First-principles data

crystal & symmetry & system & method & remark & result \\
\hline
Si0.5Ge0.5(100)-(2×1), with one H on each dimer atom & - & etch step Cl2(g) → Cl (on a further Ge) + Cl (on a further Si), with the surface's Si-Ge parted (the first reaction of Cl2 near the Si-Ge dimer bond of (*Ge)2(*GeH)SiH), near the site: one Ge atom starts bonded to H at 1.54, Si at 2.40, Si at 2.41, Si at 2.44 Å, 1.22 nm² cell & HSE06-D3(BJ)//r2SCAN+rVV10 & not checked against measurements; one random arrangement of the alloy & E$_{ads}$ of the reactant prior to reaction (more negative = stronger binding) -0.24 eV; reaction energy from the separated reactants to the product -3.27 eV \\
a single V adatom on bare AlN(10-10) & - & - & r2SCAN+rVV10 & this method missed its lab check on metal adatoms & E$_{ads}$ (vs. isolated atom, negative = bound) -3.210 eV \\
lattice diffusion of Si in fcc Rh & - & - & PBEsol & the same calculation in r2SCAN missed its lab check & migration energy of the substitutional silicon–rhodium vacancy complex 1.31 eV \\
2H-MoSe$_{2}$ (P63/mmc) substitutionally doped with manganese to 6.7×10²⁰ cm⁻³ (4.17% of the molybdenum sites) & - & bulk layered host, neutral dopants in periodic supercell geometry, lattice held at undoped r2SCAN+rVV10 values, site sym. mm2, w/o SOC & r2SCAN on r2SCAN+rVV10 geometries & not checked against measurements; another form is close in energy, and other methods may prefer it & supercell magnetic moment per dopant atom 1 μ_B; local spin moment m_Mn 2.52 μ_B; local magnetic moment on the neighbors of Mn -0.43 μ_B \\
o-hafnium oxide & Pca2$_{1}$, No. 29 & Y$_{Hf}$–H$_{i}$ complex, charge +1, spin 1/2, about C1 symmetry, nucleus: H with 1 O at 0.97 Å, 2 Hf at 2.42 Å and 1 Y at 2.75 Å, part of the defect, 2.98 Å from the atom with the most spin & DD-PBE0 on HSE06 geometries & the electron may be partly the host's own & isotropic hyperfine constant a of the ¹H nucleus -0.07 MHz; T(¹H) (A∥ = A$_{iso}$ + 2T) 2.31 MHz; atomic spin population (Voronoi partitioning) -0.002 electrons \\
elementary step Mo(HBr)NBr$_{2}$* → MoNBr$_{2}$* + HBr* on the Mo/N termination of β-Mo$_{2}$N(001) & - & - & rev-vdW-DF2 & the saddle has no imaginary mode on a rigid slab & Mo-Br bond length in the transition state (breaking bond) 3.66 Å; net Bader charge on the adsorbate in the activated complex -0.96 e; zero-point vibrational energy correction to the forward reaction barrier 0.00 eV \\
bixbyite In2O3 & Ia-3 & F on O's site next to Si on In's site, charge +2, C1 symmetry, local vibrational mode: the 3rd highest of 5 & r2SCAN & - & mode kinetic energy fraction on O at 1.70 Å from the defect's Si 0.32; fractional contribution of the defect's silicon atom to the kinetic energy of the mode 0.31; mode kinetic energy fraction on O at 1.69 Å from the defect's Si 0.28; angle of the mode eigenvector to a ⟨100⟩ axis at the defect's silicon atom 13 deg \\
Ni(CH2CHCH2)Cp adsorbed on Ni-terminated δ-Ni2Si(100) (axes b < a < c) precovered with 7.6 H per nm² & - & 1.05 nm² cell & rev-vdW-DF2 & - & shortest adsorbate-to-substrate Ni–Si bond distance 2.32 Å; nearest-neighbour distance from adsorbate Ni to surface Ni 2.62 Å; shortest adsorbate-to-substrate C–Ni bond distance 2.04 Å; d$_{max}$(C-C) within the adsorbate 1.48 Å; maximum Ni-C bond length within the adsorbate 2.08 Å \\